acetylacetone (enol) adsorbed on GaN(10-10), with one OH on each top Ga and one H on each top N, intact molecule, surface coverage 1.01 nm^-2 | HSE06-D3//r2SCAN+rVV10 (remark: not checked against measurements) | Ead (negative values indicate attraction to the surface) -0.73 eV
HBr adsorbed at the a-Si3N4 surface with 4.3 nm⁻² F and 4.3 nm⁻² NH, intact molecule, surface coverage 0.86 nm^-2 | r2SCAN+rVV10 (remark: not checked against measurements; one small patch, and a learned potential made the glass; the surface is metastable, as it has a lower form; at best metastable, as a reacted form is lower in r2SCAN+rVV10) | Ead (negative values indicate attraction to the surface) -0.40 eV
RuCl2(CO)3 on the (0001) surface of ruthenium precovered with 10.1 oxygen atoms per nm², cell cross-section 1.59 nm^2 | RPBE//rev-vdW-DF2 (remark: the same calculation in rev-vdW-DF2 missed its lab check on clean surfaces) | adsorption energy, with more negative values meaning stronger binding -0.54 eV
TiCpCl3 adsorbed on Si-terminated C54-TiSi2(111) precovered with 5.1 I per nm², 1.36 nm² cell | optB88-vdW//rev-vdW-DF2 (remark: the same calculation in rev-vdW-DF2 missed its lab check on clean surfaces) | adsorption energy, with more negative values meaning stronger binding -0.75 eV | adsorption energy penalty vs. the clean surface (positive = weaker binding) -0.04 eV
CH3OH on Al-terminated Ni2Al3(10-11) | optB88-vdW//rev-vdW-DF2 (remark: the same calculation in rev-vdW-DF2 missed its lab check) | adsorption energy, with more negative values meaning stronger binding -0.96 eV | formation energy relative to CH4(g), H2O(g) and H2(g) 0.19 eV
O2 adsorbed on Ir(111) precovered with 1.9 (Cp) per nm², 1.61 nm² cell | r2SCAN+rVV10//rev-vdW-DF2 (remark: the same calculation in rev-vdW-DF2 missed its lab check on clean surfaces; an adsorbed state may be short-lived; the layer has a lower arrangement that the search missed) | adsorption energy, with more negative values meaning stronger binding -1.64 eV
CH3OH on the (321) surface of molybdenum precovered with 6.3 iodine atoms per nm², cell cross-section 1.11 nm^2 | RPBE//rev-vdW-DF2 (remark: the same calculation in rev-vdW-DF2 missed its lab check on clean surfaces) | adsorption energy, with more negative values meaning stronger binding 0.00 eV | adsorption energy penalty vs. the clean surface (positive = weaker binding) 0.46 eV
Zn(C2H5)2* on Pt(111) | r2SCAN+rVV10//rev-vdW-DF2 (remark: the same calculation in rev-vdW-DF2 missed its lab check; some starts fell apart, so it may be short-lived) | adsorption energy, with more negative values meaning stronger binding -1.93 eV | formation energy E_f with respect to solid zinc and gaseous CH4 and H2 2.29 eV
ClF3/hydroxylated m-HfO2(001), bridging OH density 7.6 nm⁻², intact molecule, surface coverage 0.95 nm^-2 | rev-vdW-DF2//r2SCAN+rVV10 (remark: not checked against measurements; partly dissociated, with a bond stretched by over 18%; at best metastable, as a reacted form is lower in r2SCAN+rVV10) | Ead (negative values indicate attraction to the surface) -1.14 eV
atomic I on mixed-terminated (Co/Si) CoSi(100) precovered with 3.4 CH2CHCH2 species per nm², cell cross-section 1.17 nm^2 | rev-vdW-DF2 (remark: this method missed its lab check on clean surfaces) | adsorption energy, with more negative values meaning stronger binding -2.72 eV | adsorption energy penalty vs. the clean surface (positive = weaker binding) -0.02 eV
CF2 on AlN(10-10) (F on every top Al, H on every top N, one each), intact molecule, surface coverage 1.08 nm^-2 | RPBE-D3//r2SCAN+rVV10 (remark: not checked against measurements; at best metastable, as a reacted form is lower in r2SCAN+rVV10) | Ead (negative values indicate attraction to the surface) -0.31 eV
N2H4 adsorbed on the Rh(211) surface with 1.7 preadsorbed EtCp ligands per nm², cell cross-section 1.78 nm^2 | optB88-vdW//rev-vdW-DF2 (remark: the same calculation in rev-vdW-DF2 missed its lab check on clean surfaces) | adsorption energy, with more negative values meaning stronger binding -1.45 eV
SiH4 adsorbed on Si-terminated tetragonal WSi2(112) precovered with 14.5 Si per nm², 1.24 nm² cell | RPBE//rev-vdW-DF2 (remark: the same calculation in rev-vdW-DF2 missed its lab check on clean surfaces; the surface itself rearranges; the layer rearranges into a lower form than its reference; an adsorbed state may be short-lived; the search may have missed a lower arrangement of the layer) | adsorption energy, with more negative values meaning stronger binding -0.09 eV | adsorption energy penalty vs. the clean surface (positive = weaker binding) -0.19 eV
Cu(hfac)(cod) adsorbed on Al-terminated θ-CuAl2(001) precovered with 13.7 H per nm², 1.83 nm² cell, cod: 1,5-cyclooctadiene, hfac: hexafluoroacetylacetonate | optB88-vdW//rev-vdW-DF2 (remark: the same calculation in rev-vdW-DF2 missed its lab check on clean surfaces; the surface itself rearranges; the layer rearranges into a higher form than its reference, and a lower one may exist; an adsorbed state may be short-lived; it may split as it lands; may include a further rebuilding of the surface) | adsorption energy, with more negative values meaning stronger binding -3.49 eV
Al(N(CH3)2)3 adsorbed on Al-terminated RuAl(100) precovered with 3.1 N(CH3)2 per nm², cell cross-section 1.61 nm^2 | rev-vdW-DF2 (remark: this method missed its lab check on clean surfaces; the layer rearranges into a higher form than its reference, and a lower one may exist; the search may have missed a lower arrangement of the layer) | adsorption energy, with more negative values meaning stronger binding -2.30 eV | adsorption energy penalty vs. the clean surface (positive = weaker binding) 0.65 eV
AlI adsorbed on Al/Co-terminated CoAl(110) precovered with 6.6 O per nm², 0.91 nm² cell | RPBE//rev-vdW-DF2 (remark: the same calculation in rev-vdW-DF2 missed its lab check on clean surfaces) | adsorption energy, with more negative values meaning stronger binding -3.21 eV | adsorption energy penalty vs. the clean surface (positive = weaker binding) -0.55 eV
NH2 on the bare IrO2(110) surface, intact molecule, surface coverage 0.83 nm^-2 | RPBE (remark: the same calculation in r2SCAN+rVV10 missed its lab check; the thin slab distorts) | Ead (negative values indicate attraction to the surface) -2.66 eV
OH/SrO-terminated tetragonal SrTiO3(001) (clean), intact molecule, surface coverage 0.83 nm^-2 | ωB97M-V//r2SCAN+rVV10 (remark: not checked against measurements; the real surface's reconstruction is left out) | Ead (negative values indicate attraction to the surface) -1.55 eV
W(CO)6/hydroxylated bixbyite In2O3(111), bridging OH density 3.4 nm⁻², intact molecule, surface coverage 0.56 nm^-2 | ωB97M-V//r2SCAN+rVV10 (remark: not checked against measurements; a bond of the surface opens) | Ead (negative values indicate attraction to the surface) -0.85 eV
CoCp2 adsorbed on bare rutile TiO2(110), intact molecule, surface coverage 0.87 nm^-2 | HSE06-D3//r2SCAN+rVV10 (remark: not checked against measurements; the program warned about an electronic state; the gap nearly closes, so it's sensitive to the cell and method; depends on the slab's thickness) | Ead (negative values indicate attraction to the surface) -1.00 eV
SiH2I2 adsorbed on θ-TaN(0001), with a full layer of NH in the places of the next N, coverage 1.12 per nm², intact | r2SCAN+rVV10 (remark: not checked against measurements; an idealized termination; at best metastable, as a reacted form is lower in r2SCAN+rVV10) | Ead (negative values indicate attraction to the surface) -0.49 eV
AlH3(N(CH3)3) adsorbed on Al/Ni-terminated NiAl(110) precovered with 1.2 iPr-dad per nm², 1.64 nm² cell, iPr-dad: 1,4-diisopropyl-1,4-diazabutadiene | rev-vdW-DF2 (remark: this method missed its lab check on clean surfaces) | adsorption energy, with more negative values meaning stronger binding -1.78 eV
MoCl4 adsorbed on tetragonal MoSi2(110) with mixed Mo/Si termination | rev-vdW-DF2 (remark: this method missed its lab check) | adsorption energy, with more negative values meaning stronger binding -5.08 eV | formation energy E_f with respect to solid molybdenum and gaseous HCl and H2 -5.55 eV
Si0.5Ge0.5(100) with OH on each dimer's Si and H on its Ge, on alternate sides of the row, with adsorbed NO, intact molecule, surface coverage 0.82 nm^-2 | RPBE-D3//r2SCAN+rVV10 (remark: not checked against measurements; one random arrangement of the alloy; at best metastable, as a reacted form is lower in r2SCAN+rVV10) | Ead (negative values indicate attraction to the surface) -0.18 eV